DFT results

Compound & Space group & Case & Theory & Calculated E$_g$ (direct) [eV] & experimental value \\
\hline
ordered Si$_{0.5}$Ge$_{0.5}$ & R3m & (0001) in-plane biaxial strain of +0.5% & GFN1-xTB (tight binding) & 0.306 & - \\
YGaAl2N4 & P3m1 & -3% uniaxial strain along [0001] & HSEsol & 3.605 & - \\
ZrSiC$_2$ & P6$_3$mc & - & DFT-PBEsol & 0.833 & - \\
SnHf$_2$Sr$_3$O$_9$ & P4/mmm & at p = 7.5 GPa & LAK & 4.985 & - \\
ordered In$_{0.5}$Al$_{0.5}$N & P3m1 & uniaxial strain ε = -0.5% along [0001] & GLLB-SC & 2.100 & In0.5Al0.5N (alloy, wurtzite, P63mc): optical gap 2.56 eV (film, sputtered on sapphire, degenerate n-type 10^20-10^21 cm-3, Burstein-Moss shifted) \\
ordered Mg$_{0.5}$Cd$_{0.5}$Se & R3m & at p = 4.5 GPa & PBE0@PBE & 3.128 & - \\
SnBaO$_2$ & P4mm & keeping the PbSnO$_2$ lattice & HSE06@PBE & 2.146 & - \\
TiSiO$_4$ & Cmmm & - & DFT-HSE06 & 2.521 & - \\